{"compound": "monoclinic C6H8CdI2N4 (100) surface", "space_group": "C2/c", "system": "H termination above C, from the bulk band edges", "method": "r2SCAN+rVV10", "ionization potential [eV]": 4.9}